DFT results

Q: What does r2SCAN ΔSCF give for an O atom (neighbours In at 2.15 Å (which has 5 O), In at 2.16 Å (6 O), In at 2.16 Å (6 O), In at 2.33 Å (6 O); 2.38 Å from the defect) at interstitial H (charge -1; as H on metal; nearest metals In at 1.7 Å, In at 2.2 Å, In at 2.6 Å, In at 2.8 Å and In at 2.9 Å) in am-In₂O₃ (remark: not checked against measurements; a learned potential made the glass; usually not the lowest form at this charge; without the cell's charged background, about 0.2 eV higher per unit of positive charge)?
A: The ΔBE(O 1s) relative to the O mean in the defect-free film is -0.31 eV.